First-principles data

Mn at an interstitial site in gamma-InSe in R3m (best-case growth conditions for incorporation, μ_Mn = -0.68 eV with the elemental standard state as zero) was studied in r²SCAN+rVV10 with HSE06 band edges (remark: a lower state may be missing; not checked against measurements), where its formation energy in the +2 charge state with the Fermi level at the valence band maximum equals -0.11 eV, its formation energy in the 0 charge state with the Fermi level at the valence band maximum equals 1.95 eV, its formation energy in the -1 charge state with the Fermi level at the valence band maximum equals 3.42 eV and its formation energy with the Fermi level at midgap equals 1.04 eV.